Formula; Space group; Theory; Alloy formation enthalpy from the R3̄ parent compounds TlGaF₆ and TlGaCl₆ [meV/atom]
TlGaCl₃F₃; P1, No. 1; BLYP; 22.79